triclinic UYbBa$_{2}$O$_{6}$ in No. 2 was studied in r²SCAN+U, where its U–O nearest-neighbor distance equals 2.16 Å, its Yb–O nearest-neighbor distance equals 2.22 Å and its Ba–O nearest-neighbor distance equals 2.71 Å.
Within DFT (r2SCAN), cubic ordered Cu$_{4}$Se$_{2.5}$S$_{0.5}$ in No. 216 is found to have a Cu–S nearest-neighbor distance of 2.23 Å and a Cu–Se nearest-neighbor distance of 2.35 Å.
Within DFT (r2SCAN), Ag8Se2S in Cm is found to have an Ag–S nearest-neighbor distance of 2.48 Å and an Ag–Se nearest-neighbor distance of 2.53 Å.
Within DFT (r2SCAN), monoclinic CuPd$_{2}$Sr$_{2}$ in No. 15 is found to have a Pd–Cu nearest-neighbor distance of 2.61 Å and a Sr–Pd nearest-neighbor distance of 3.09 Å.
Within DFT (r2SCAN), orthorhombic AlCu$_{6}$Hf in No. 25 is found to have a d$_{NN}$(Cu–Cu) of 2.45 Å, a Cu–Al nearest-neighbor distance of 2.56 Å and a Hf–Cu nearest-neighbor distance of 2.62 Å.
triclinic C$_{12}$H$_{11}$N$_{5}$O$_{2}$S in No. 2 was studied in r²SCAN+rVV10, where its C–S nearest-neighbor distance equals 1.64 Å.
Within r²SCAN+rVV10, C8H5N4NaO4 in P-1 is found to have an O–H nearest-neighbor distance of 0.97 Å, a N–H nearest-neighbor distance of 1.03 Å, a C–N nearest-neighbor distance of 1.16 Å, a C–O nearest-neighbor distance of 1.21 Å, a d$_{NN}$(C–C) of 1.39 Å and a Na–O nearest-neighbor distance of 2.36 Å.
Within DFT (r2SCAN), rhombohedral Fe$_{9}$Mo$_{2}$Hf in No. 166 is found to have a d$_{NN}$(Fe–Fe) of 2.38 Å, a Mo–Fe nearest-neighbor distance of 2.74 Å and a Hf–Fe nearest-neighbor distance of 2.79 Å.
Within DFT (r2SCAN), orthorhombic CoZrB$_{4}$ in No. 55 is found to have a d$_{NN}$(B–B) of 1.68 Å, a Co–B nearest-neighbor distance of 2.14 Å and a Zr–B nearest-neighbor distance of 2.49 Å.
Within DFT (r2SCAN), ZnInGa3 in I4mm is found to have a Zn–Ga nearest-neighbor distance of 2.47 Å and a Zn–In nearest-neighbor distance of 3.13 Å.
Within DFT (r2SCAN), tetragonal PdRb$_{2}$FrF$_{5}$ in No. 127 is found to have a Pd–F nearest-neighbor distance of 1.96 Å, a Rb–F nearest-neighbor distance of 2.78 Å and a Fr–F nearest-neighbor distance of 3.20 Å.
Within DFT (r2SCAN), tetragonal Ni$_{2}$TlS$_{2}$ in No. 139 is found to have a Ni–S nearest-neighbor distance of 2.27 Å and a Tl–S nearest-neighbor distance of 3.32 Å.